Calculated properties

crystal  space group  case  method  remark  result
diamond cubic Si  -  N_Si–Au_Si pair, global-minimum configuration found for each charge state  HSE  the spin is unsure  change in formation energy at a hydrostatic volume change of -1.5% (charge 0) -174 meV; change in formation energy at a hydrostatic volume change of +1.5% (charge 0) 157 meV; change in formation energy at -2% biaxial strain in the (001) plane in the most favourable orientation (charge 0) -332 meV; change in formation energy at +2% biaxial strain in the (001) plane in the most favourable orientation (charge 0) 229 meV; change in formation energy at -1% strain under uniaxial stress along [110] in the most favourable orientation (charge 0) -118 meV; change in formation energy at +1% strain under uniaxial stress along [110] in the most favourable orientation (charge 0) 9 meV
4H-SiC  -  Cᵢ–Mg_Si pair, global-minimum configuration found for each charge state  HSE  not checked against measurements  change in formation energy at a hydrostatic volume change of -1.5% (charge 0) 379 meV; change in formation energy at a hydrostatic volume change of +1.5% (charge 0) -374 meV; change in formation energy at +2% biaxial strain in the (001) plane (charge 0) -958 meV; change in formation energy at -1% strain under uniaxial stress along [100] in the most favourable orientation (charge 0) 113 meV; change in formation energy at +1% strain under uniaxial stress along [100] in the most favourable orientation (charge 0) -301 meV
alpha-quartz SiO₂  P3₂21  Mg_Si–Al_Si pair, global-minimum configuration found for each charge state  HSE  the pair may not be bound; the supercell may bias an open shell's anisotropy; not checked against measurements  change in formation energy at a hydrostatic volume change of -1.5% (charge -2, Fermi level at the valence band top) 78 meV; change in formation energy at a hydrostatic volume change of +1.5% (charge -2, Fermi level at the valence band top) -80 meV; change in formation energy at -2% biaxial strain in the (001) plane (charge -2, Fermi level at the valence band top) 236 meV; change in formation energy at +2% biaxial strain in the (001) plane (charge -2, Fermi level at the valence band top) -272 meV; change in formation energy at -1% strain under uniaxial stress along [100] in the most favourable orientation (charge -2, Fermi level at the valence band top) 30 meV; change in formation energy at +1% strain under uniaxial stress along [100] in the most favourable orientation (charge -2, Fermi level at the valence band top) -109 meV
hafnon (HfSiO₄)  -  Si_Hf–La_Hf pair, global-minimum configuration found for each charge state  HSE  the supercell may bias an open shell's anisotropy; not checked against measurements  change in formation energy at a hydrostatic volume change of -1.5% (charge -2, Fermi level at the valence band top) 447 meV; change in formation energy at a hydrostatic volume change of +1.5% (charge -2, Fermi level at the valence band top) -471 meV; change in formation energy at +2% biaxial strain in the (001) plane (charge -2, Fermi level at the valence band top) -945 meV; change in formation energy at -1% strain under uniaxial stress along [100] in the most favourable orientation (charge -2, Fermi level at the valence band top) 194 meV; change in formation energy at +1% strain under uniaxial stress along [100] in the most favourable orientation (charge -2, Fermi level at the valence band top) -222 meV
cubic GaAs  -  point defect Au_Ga, global-minimum configuration found for each charge state  HSE  the spin is unsure  change in formation energy at a hydrostatic volume change of -1.5% (charge 0) 27 meV; change in formation energy at a hydrostatic volume change of +1.5% (charge 0) -27 meV; change in formation energy at -2% biaxial strain in the (001) plane in the most favourable orientation (charge 0) -100 meV; change in formation energy at +2% biaxial strain in the (001) plane in the most favourable orientation (charge 0) -118 meV; change in formation energy at -1% strain under uniaxial stress along [110] in the most favourable orientation (charge 0) -13 meV; change in formation energy at +1% strain under uniaxial stress along [110] in the most favourable orientation (charge 0) -64 meV
monoclinic HfO2  P21/c  Ti on Hf's site next to Y on Hf's site, in its lowest form at each charge  HSE  not checked against measurements  change in formation energy at a hydrostatic volume change of -1.5% (charge -1, Fermi level at the valence band top) 60 meV; change in formation energy at a hydrostatic volume change of +1.5% (charge -1, Fermi level at the valence band top) -55 meV; change in formation energy at -2% biaxial strain in the (001) plane (charge -1, Fermi level at the valence band top) 65 meV; change in formation energy at +2% biaxial strain in the (001) plane (charge -1, Fermi level at the valence band top) -74 meV; change in formation energy at -1% strain under uniaxial stress along [100] (charge -1, Fermi level at the valence band top) 50 meV; change in formation energy at +1% strain under uniaxial stress along [100] (charge -1, Fermi level at the valence band top) -50 meV
monoclinic Ga₂O₃  -  Mg_Ga–Fe_Ga pair, global-minimum configuration found for each charge state  HSE  the supercell may bias an open shell's anisotropy; not checked against measurements  change in formation energy at a hydrostatic volume change of -1.5% (charge -1, Fermi level at the valence band top) 84 meV; change in formation energy at a hydrostatic volume change of +1.5% (charge -1, Fermi level at the valence band top) -86 meV; change in formation energy at -2% biaxial strain in the (001) plane (charge -1, Fermi level at the valence band top) 146 meV; change in formation energy at +2% biaxial strain in the (001) plane (charge -1, Fermi level at the valence band top) -273 meV; change in formation energy at -1% strain under uniaxial stress along [100] (charge -1, Fermi level at the valence band top) 24 meV; change in formation energy at +1% strain under uniaxial stress along [100] (charge -1, Fermi level at the valence band top) -26 meV
hexagonal GaN  -  Si_Ga–Mn_Ga pair, global-minimum configuration found for each charge state  HSE  the pair may not be bound; not checked against measurements  change in formation energy at a hydrostatic volume change of -1.5% (charge +2, Fermi level at the valence band top) -90 meV; change in formation energy at a hydrostatic volume change of +1.5% (charge +2, Fermi level at the valence band top) 86 meV; change in formation energy at -2% biaxial strain in the (001) plane (charge +2, Fermi level at the valence band top) 21 meV; change in formation energy at +2% biaxial strain in the (001) plane (charge +2, Fermi level at the valence band top) 236 meV; change in formation energy at -1% strain under uniaxial stress along [100] in the most favourable orientation (charge +2, Fermi level at the valence band top) 45 meV; change in formation energy at +1% strain under uniaxial stress along [100] in the most favourable orientation (charge +2, Fermi level at the valence band top) 26 meV
cubic CdTe  -  point defect F_Te, global-minimum configuration found for each charge state  HSE  not checked against measurements  change in formation energy at a hydrostatic volume change of -1.5% (charge -1, Fermi level at the valence band top) -134 meV; change in formation energy at -2% biaxial strain in the (001) plane in the most favourable orientation (charge -1, Fermi level at the valence band top) -324 meV; change in formation energy at -1% strain under uniaxial stress along [110] in the most favourable orientation (charge -1, Fermi level at the valence band top) -112 meV; change in formation energy at +1% strain under uniaxial stress along [110] in the most favourable orientation (charge -1, Fermi level at the valence band top) -14 meV
hafnium zirconium oxide (HfZrO₄)  Pc  V_O–La_Hf pair, atomically ordered alloy, global-minimum geometry for each charge state q  HSE  not checked against measurements  change in formation energy at a hydrostatic volume change of -1.5% (charge -1, Fermi level at the valence band top) 206 meV; change in formation energy at a hydrostatic volume change of +1.5% (charge -1, Fermi level at the valence band top) -203 meV; change in formation energy at -2% biaxial strain in the (001) plane (charge -1, Fermi level at the valence band top) 332 meV; change in formation energy at +2% biaxial strain in the (001) plane (charge -1, Fermi level at the valence band top) -341 meV; change in formation energy at -1% strain under uniaxial stress along [100] (charge -1, Fermi level at the valence band top) 28 meV; change in formation energy at +1% strain under uniaxial stress along [100] (charge -1, Fermi level at the valence band top) -32 meV
A-type La₂O₃  -  Zr_La–N_O pair, global-minimum configuration found for each charge state  HSE  not checked against measurements  change in formation energy at a hydrostatic volume change of -1.5% (charge 0) -38 meV; change in formation energy at a hydrostatic volume change of +1.5% (charge 0) 18 meV; change in formation energy at -2% biaxial strain in the (001) plane (charge 0) -172 meV; change in formation energy at +2% biaxial strain in the (001) plane (charge 0) 116 meV; change in formation energy at -1% strain under uniaxial stress along [100] in the most favourable orientation (charge 0) -17 meV; change in formation energy at +1% strain under uniaxial stress along [100] in the most favourable orientation (charge 0) 6 meV
zinc-blende SiGe  -  point defect Tc_Si, atomically ordered alloy, global-minimum geometry for each charge state q  HSE  not checked against measurements  change in formation energy at a hydrostatic volume change of -1.5% (charge 0) 21 meV; change in formation energy at a hydrostatic volume change of +1.5% (charge 0) -20 meV; change in formation energy at -2% biaxial strain in the (001) plane in the most favourable orientation (charge 0) -12 meV; change in formation energy at +2% biaxial strain in the (001) plane in the most favourable orientation (charge 0) -61 meV; change in formation energy at -1% strain under uniaxial stress along [110] in the most favourable orientation (charge 0) -1 meV; change in formation energy at +1% strain under uniaxial stress along [110] in the most favourable orientation (charge 0) -14 meV
zincite (ZnO)  -  N_O–Ga_Zn pair, global-minimum configuration found for each charge state  HSE  not checked against measurements  change in formation energy at a hydrostatic volume change of -1.5% (charge +1, Fermi level at the valence band top) 28 meV; change in formation energy at a hydrostatic volume change of +1.5% (charge +1, Fermi level at the valence band top) -30 meV; change in formation energy at -2% biaxial strain in the (001) plane (charge +1, Fermi level at the valence band top) 151 meV; change in formation energy at +2% biaxial strain in the (001) plane (charge +1, Fermi level at the valence band top) -140 meV; change in formation energy at -1% strain under uniaxial stress along [100] in the most favourable orientation (charge +1, Fermi level at the valence band top) 37 meV; change in formation energy at +1% strain under uniaxial stress along [100] in the most favourable orientation (charge +1, Fermi level at the valence band top) -5 meV
C  Fd-3m  Ge on C's site next to N on C's site, in its lowest form at each charge  HSE  -  change in formation energy at a hydrostatic volume change of -1.5% (charge +1, Fermi level at the valence band top) 460 meV; change in formation energy at a hydrostatic volume change of +1.5% (charge +1, Fermi level at the valence band top) -448 meV; change in formation energy at -2% biaxial strain in the (001) plane in the most favourable orientation (charge +1, Fermi level at the valence band top) 1226 meV; change in formation energy at +2% biaxial strain in the (001) plane in the most favourable orientation (charge +1, Fermi level at the valence band top) -795 meV; change in formation energy at -1% strain under uniaxial stress along [110] in the most favourable orientation (charge +1, Fermi level at the valence band top) 306 meV; change in formation energy at +1% strain under uniaxial stress along [110] in the most favourable orientation (charge +1, Fermi level at the valence band top) -210 meV
CuAu-I ordered InGaAs2  P-4m2  Ag on Ga's site, an ordered alloy, in its lowest form at each charge  HSE  the spin is unsure; not checked against measurements  change in formation energy at a hydrostatic volume change of -1.5% (charge 0) 28 meV; change in formation energy at a hydrostatic volume change of +1.5% (charge 0) -28 meV; change in formation energy at -2% biaxial strain in the (001) plane (charge 0) 161 meV; change in formation energy at +2% biaxial strain in the (001) plane (charge 0) -248 meV; change in formation energy at +1% strain under uniaxial stress along [100] of the tetragonal cell (charge 0) -62 meV
2H-AlN  -  V_N–Y_Al pair, global-minimum configuration found for each charge state  HSE  the spin is unsure; not checked against measurements  change in formation energy at a hydrostatic volume change of -1.5% (charge -1, Fermi level at the valence band top) 224 meV; change in formation energy at a hydrostatic volume change of +1.5% (charge -1, Fermi level at the valence band top) -228 meV; change in formation energy at -2% biaxial strain in the (001) plane (charge -1, Fermi level at the valence band top) 659 meV; change in formation energy at +2% biaxial strain in the (001) plane (charge -1, Fermi level at the valence band top) -724 meV; change in formation energy at -1% strain under uniaxial stress along [100] in the most favourable orientation (charge -1, Fermi level at the valence band top) 111 meV; change in formation energy at +1% strain under uniaxial stress along [100] in the most favourable orientation (charge -1, Fermi level at the valence band top) -157 meV